| crystal | space group | functional | m_e* (∥ ab) [m₀] | electron mass parallel to the c-axis [m₀] |
|---|---|---|---|---|
| rubidium thallium calcium bromide (Rb3Tl3CaBr8) | R-3m | r2SCAN+rVV10 | 0.50 | 1.1 |